DFT results

Formula & Space group & Case & Method & Remark & Result \\
\hline
monoclinic HfO2 & P21/c & Si on Hf's site, charge +1, spin 1/2, about C1 symmetry, nucleus: O with 3 Hf at 2.04 to 2.14 Å, 2.71 Å from the atom with the most spin & r2SCAN on HSE06 geometries & in a test radical the isotropic part was over 25% off the all-electron value & isotropic ¹⁷O hyperfine coupling a -7.80 MHz; axial ¹⁷O hyperfine coupling b (A∥ = a + 2b) -6.73 MHz \\
α-Al$_2$O$_3$ & R$\bar{3}$c & N on the O site ($\mathrm{N_{O}}$), charge 0, spin 1/2, about C2 symmetry, nucleus: O with 4 Al at 1.86 to 2.02 Å, 2.69 Å from the atom with the most spin, mean of 2 alike & hybrid DFT (HSE06) & - & isotropic ¹⁷O hyperfine coupling a -14.5 MHz; axial ¹⁷O hyperfine coupling b (A∥ = a + 2b) -6.65 MHz; quadrupole coupling eQVzz/h of ¹⁷O 2.41 MHz; field-gradient asymmetry η 0.54; net spin on the atom (in its Voronoi cell) 0.038 electrons; net s spin on the atom (in its PAW sphere) 0.002 electrons \\
InGaZnO4 & P2/m & Si on Ga's site next to interstitial F, Ga and Zn ordered in rows, charge +1, spin 1/2, about C1 symmetry, nucleus: O with 1 Ga at 1.82 Å and 1 Zn at 2.00 Å, with the most spin & DD-PBE0 on HSE06 geometries & a lower, rearranged state exists & isotropic ¹⁷O hyperfine coupling a -42.3 MHz; axial ¹⁷O hyperfine coupling b (A∥ = a + 2b) -101 MHz; quadrupole coupling eQVzz/h of ¹⁷O -9.70 MHz; net spin on the atom (in its Voronoi cell) 0.623 electrons \\
B4 ZnO & - & Co on the Zn site ($\mathrm{Co_{Zn}}$), charge +1, spin 2, about Cs symmetry, nucleus: O with 1 Co at 1.86 Å and 3 Zn at 2.02 to 2.06 Å, 1.86 Å from the atom with the most spin & r2SCAN on HSE06 geometries & in a test radical the isotropic part was over 25% off the all-electron value & isotropic ¹⁷O hyperfine coupling a -17.2 MHz; axial ¹⁷O hyperfine coupling b (A∥ = a + 2b) -3.42 MHz \\